Computed values

Calculations on gadolinium bismuth oxide (GdBiO₄) [P2₁/c, no. 14] with SevenNet-l3i5 (machine-learned potential) yield a volume of 14.3 Å³ per atom.
Calculations on intermetallic Ti₂W₁₀AlCu₃ [Fmm2, no. 42] with SevenNet-0 (machine-learned potential) yield a volume of 15.1 Å³ per atom.
Calculations on Pb4SSe2Te [C2/m] with GGA-PBEsol yield a volume of 28.9 Å³ per atom.
Calculations on Mg4Zr4Pd3Pt5 [Cm] with r²SCAN yield a volume of 17.8 Å³ per atom.